Calculated properties

NdMnGeH [P4/nmm] | DFT-r2SCAN | density 6.78 g/cm³ | energy above competing phases -74 meV/atom | states at Fermi level 0.03 per eV per atom
RbCrO<sub>3</sub>F [Cc] | DFT-r2SCAN | magnetic moment 0.00 μB/atom
YNi4PdP3 [Cmcm] | DFT-r2SCAN | density 7.04 g/cm³ | cohesive energy 4.85 eV/atom | states at Fermi level 0.62 per eV per atom
GdBiThO<sub>2</sub> [I4mm] | DFT-r2SCAN | largest atomic moment 6.88 μB | magnetisation 0.00 T | lead of parallel spins over the best other order -4 meV per magnetic atom
Si<sub>2</sub>N<sub>2</sub>H<sub>3</sub>Cl<sub>13</sub> [P1] | r2SCAN+rVV10 | formation energy -0.77 eV/atom
GaBS<sub>3</sub> [Cc] | DFT-r2SCAN | magnetic moment 0.00 μB/atom
HgBe2O3 [Cmmm] | DFT-r2SCAN | calculated band gap 1.80 eV
PaRuH<sub>3</sub> [Cmcm] | DFT-r2SCAN | density 10.89 g/cm³ | energy above competing phases 0 meV/atom | cohesive energy 4.33 eV/atom | states at Fermi level 0.53 per eV per atom
SmVO3 [Pnma] | DFT-PBE (remark: 4f moments left out) | magnetic moment 0.00 μB/atom
WBeB [P63/mmc] | DFT-PBE | magnetic moment 0.00 μB/atom
CsFeGeO<sub>4</sub> [C2] | DFT-r2SCAN | density 4.23 g/cm³ | energy above competing phases -18 meV/atom | cohesive energy 4.80 eV/atom
S2O3Br3Cl [P-1] | r2SCAN+D4 | volume 24.0 Å³/atom
Li11Sm3Os2 [P4/mmm] | DFT-r2SCAN | density 4.30 g/cm³ | energy above competing phases 41 meV/atom | states at Fermi level 0.41 per eV per atom
Rb<sub>4</sub>K<sub>2</sub>Xe<sub>3</sub>Te<sub>3</sub> [I4/mmm] | DFT-r2SCAN | magnetic moment 0.00 μB/atom
ScVOs<sub>2</sub>B<sub>2</sub> [P-62m] | DFT-r2SCAN | magnetic moment 0.00 μB/atom
Tl<sub>2</sub>PtS<sub>2</sub> [Cmc2<sub>1</sub>] | r2SCAN+rVV10 | formation energy -0.43 eV/atom